Simulation summary

r²SCAN+SOC gives the (100) surface of La2Rh2In3 in C2/m (4.7 Å film) a work function of 2.61 eV.